DFT results

With HSE06, we obtain for Hf on Zr's site next to N on O's site in monoclinic ZrO2 (P21/c) (charge +2, spin 1/2, on the O site with 3 Zr at a mean 2.09 Å, about C1 symmetry, nucleus: Zr with 7 O at 2.03 to 2.29 Å, 3.12 Å from the atom with the most spin) (remark: the isotropic part is numerically unsure by about 3 MHz; the isotropic part lacks core polarization) a zirconium-91 principal hyperfine coupling (smallest in magnitude) of -14.6 MHz, a ⁹¹Zr principal hyperfine coupling constant of intermediate magnitude of -15.0 MHz and a ⁹¹Zr principal hyperfine coupling constant of largest magnitude of -23.6 MHz.